First-principles data

## copper (Cu) in Fm3̄m, atomic nitrogen adsorbed on the (100) surface, N adsorbed at the step and coordinated to 2 Cu in the edge row and 2 Cu in the terrace, on unreconstructed stepped (9 1̄ 1) with 11.4 Å terraces and steps parallel to [011], one N every 7.6 Å along the step
r²SCAN+rVV10 on rescaled PBEsol geometries results
remark: not checked against measurements
E − E(most stable terrace site): 0.07 eV

## platinum (Pt) in Fm3̄m, atomic sulfur adsorbed on the (111) surface, stepped (332) slab, no reconstruction, step type: B (close-packed, triangular microfacet), terrace width: 12.8 Å, coverage: 1 S per 8.3 Å of step, site: fcc hollow at step, Pt coordination: 2 edge + 1 terrace
RPBE on rescaled PBEsol geometries results
remark: not checked against measurements
E − E(most stable terrace site): -0.18 eV